Simulation summary

According to r²SCAN+D3(BJ), InAlS2O (#5) has a V/N of 16.1 Å³ per atom.
At the DFT (PBE) level, PdPb2 (#140) shows a D(E) averaged from about 0.2 eV below to about 0.2 eV above E_F of 0.523 states/eV per atom.
According to r²SCAN+D3(BJ), a 2D sheet of Sb2SeTe2 (#160) (3-layer) (remark: doubtful) has an electron affinity of 5.38 eV.
At the DFT (PBEsol) level, the (010) surface plane of WMo4 (#69) (4.4 Å slab) shows a γ_surf of 3.09 J m-2.
According to DFT (PBE), the (11-20) surface plane of Si3C (#156) (3.4 Å slab) has a γ_surf of 0.55 J m-2.
At the HSE06@PBE level, Hf3ZrO8 (#38) shows a calculated maximum bandgap in the neighbourhood of the Fermi energy of 6.377 eV and a calculated electronic gap between occupied and empty levels of 6.377 eV.
At the DFT (PBE) level, Al substituting for Sn in a sheet of TiSn2Se6 (1 in 6) shows a length of lattice vector a of 3.704 angstrom, a lattice constant b of 19.67 angstrom, an out-of-plane distance between the outermost atoms of 3.245 angstrom, an avg. dopant–NN distance (6 neighbors) of 2.603 angstrom and a relative change in area per atom of -2.122 %.
At the RPBE level, TiAlGa2O6 (#146) shows a net magnetic moment μ of 0.10 μB/atom.
At the PET-OMAD-S (machine-learned potential) level, a 2D sheet of ZrSn2Se6 (#12) (1 ML) (remark: doubtful: it includes the strain energy of another functional's geometry) shows a formation energy per atom of -0.63 eV/atom.
At the DFT (r2SCAN) level, Cd substituting for Ga (site 2 of 4) in Ga4N3P (P3m1) (1 in 16) shows a length of lattice vector a of 3.340 angstrom, a unit-cell parameter c of 11.25 angstrom, an avg. dopant–NN distance (3 neighbors) of 2.210 angstrom and a relative change in volume per atom of 1.606 %.
According to rVV10, a 2D sheet of WMoO6 (#31) (1 ML) has a formation energy per atom of -2.13 eV/atom.
At the DFT (PBE) level, a neutral Ge vacancy (next to 4 Si) in SiGe (#119) (Si-rich limit, 30-atom supercell) shows a defect formation enthalpy ΔH_f of 3.54 eV.